Computed values

| Crystal | Space group | Theory | Remark | Result |
|---|---|---|---|---|
| Cu<sub>7</sub>In | Fm-3m | DFT-PBEsol | - | bulk resistivity at room temperature 4 μΩ-cm |
| ZrRuTe | F-43m | DFT (LDA) | doubtful | conduction-band effective mass 0.40 m_0 |